First-principles data

Compound  Functional  E_singlet − E_triplet [eV]
charge-neutral OV in 3C-SiC with germanium in the side position at an applied strain of (−1, −1, 0)% and with carbon-13 at 6.4% and silicon-29 at 0.5% abundance  r2SCAN with broken-symmetry determinants  0.20